Simulation summary

Within r2SCAN, WRu2Ag in No. 40 is found to have a heat of formation of 0.35 eV per atom.
Within r2SCAN+SOC, Hg5AuCu2 in No. 139 is found to have a heat of formation of 0.18 eV per atom.